crystal; space group; functional; permittivity at 633 nm (ε1); permittivity at 633 nm (ε2)
BaMg2Ga6; Immm; r²SCAN; -0.88; 33
ScAl2; P63/mmc; r²SCAN; -1.1; 32
BaSrZn3; Cmcm; r2SCAN+rVV10; -11; 8.8
Ni6IrPd; P4/mmm; r²SCAN; -16; 27
Sr2Pd4InGe3; P-4m2; r²SCAN; -13; 12
SrLaPd2As2; P-3m1; r²SCAN; 4.1; 8.9
Ba4Pt3Ag; Pmm2; r²SCAN; 4.0; 12
Zr6SnN; R-3; r²SCAN; 2.3; 22
Ca3TaNb2N6; C2/m; r²SCAN; 4.3; 1.9
CaNi2Ga; R-3m; r²SCAN; -1.6; 11
YBi2SbO8; Cmmm; r²SCAN; 4.6; 0.22
SrAg2Zn; Cmcm; r²SCAN; -15; 13